First-principles data

| formula | symmetry | system | expt. | theory | result |
|---|---|---|---|---|---|
| rhombohedral LiMnVO5 | R32, rhombohedral | - | - | r2SCAN+U | calculated density 3.23 g/cc |
| monoclinic MnRuBr5 | Cm, monoclinic | double counting: following, kelvin: 600 | - | PBEsol+DMFT at 600 K | magnetic-ion character at the poorer band edge in DMFT, set to 0 if gapless or if a wide band determines the gap 77 % |
| tetragonal Bi3O3ClF2 | P4/nmm, tetragonal | - | - | DFT (PBE) | calculated density 8.04 g/cc; energy above the convex hull of competing phases 12 meV atom⁻¹; cohesive energy 3.91 eV per atom |
| tetragonal NaMgRu2P2 | P4mm, tetragonal | - | - | r2SCAN meta-GGA | calculated density 5.28 g/cc; energy above the convex hull of competing phases 54 meV atom⁻¹; cohesive energy 4.33 eV per atom; DOS(E_F) 0.23 per eV per atom |
| tetragonal ScTiGe | P4/nmm, tetragonal | - | - | r2SCAN meta-GGA | V/N 18.6 A^3/atom |
| trigonal Sb2Se3 | P-3m1, trigonal | - | - | r2SCANh | magnetic moment per atom 0.00 μB/atom |
| orthorhombic RbTh2Se6 | Immm, orthorhombic | - | - | r2SCAN meta-GGA | calculated density 6.28 g/cc; cohesive energy 4.79 eV per atom; DOS(E_F) 0.08 per eV per atom |
| monoclinic Mg4Mn5(AsO4)6 | Pc, monoclinic | - | - | r2SCAN+U | V/N 12.6 A^3/atom |
| MgIn2S4 | Imma | - | - | r2SCAN meta-GGA | formation enthalpy -1.04 eV per atom |
| trigonal NaCu6As3 | P-31m, trigonal | - | - | r2SCAN meta-GGA | calculated density 5.92 g/cc; energy above the convex hull of competing phases 39 meV atom⁻¹; cohesive energy 3.40 eV per atom; DOS(E_F) 0.33 per eV per atom |
| monoclinic K2CSe3 | C2/c, monoclinic | - | - | HSE06 hybrid DFT | calculated bandgap energy 1.90 eV |
| orthorhombic YAcS3 | Pnma, orthorhombic | - | - | r2SCAN meta-GGA | calculated bandgap energy 1.45 eV |
| ZrGa | I41/amd | - | - | the RPA on formation and cohesion (on PBEsol's orbitals) | RPA atomization energy per atom 5.03 eV per atom |
| hexagonal La3Cu2Br2 | P-6m2, hexagonal | - | - | r2SCAN meta-GGA | formation enthalpy -0.97 eV per atom |
| Zr2FeAl3 | R-3m | - | - | r2SCAN meta-GGA | V/N 17.0 A^3/atom |
| monoclinic NaCu2VSe4 | Cc, monoclinic | - | - | r2SCAN+rVV10 | formation enthalpy -0.70 eV per atom |
| monoclinic Au4IrO4 | C2/m, monoclinic | - | - | r2SCAN meta-GGA | maximum local magnetic moment 0.77 μ_B; saturation magnetisation μ_0M_s 0.00 T; absolute value of the spin polarization at E_F 0.0 % |
| rhombohedral AgNiCl3 | R-3c, rhombohedral | - | - | r2SCAN+rVV10 | V/N 19.3 A^3/atom |
| triclinic Bi13O12Cl15 | P-1, triclinic | no spin | - | r2SCAN+rVV10 | V/N 21.5 A^3/atom |
| LiScF4 | I41/a | - | - | TASK | calculated energy difference ΔE_g between the smallest direct and fundamental band gaps in TASK 0.04 eV |
| ScMnZn | P4122 | - | - | r2SCAN meta-GGA | V/N 16.9 A^3/atom |
| orthorhombic Li4SnO4 | Cmcm, orthorhombic | - | - | r2SCAN meta-GGA | V/N 10.4 A^3/atom |
| rhombohedral Y2TaReN6 | R3, rhombohedral | - | - | r2SCAN meta-GGA | formation enthalpy -1.17 eV per atom |
| trigonal AgBiTe2 | P3m1, trigonal | - | AgBiTe2 (rocksalt (B1), Fm-3m): band gap = 0.3 eV | r2SCAN+rVV10 | calculated bandgap energy 0.59 eV |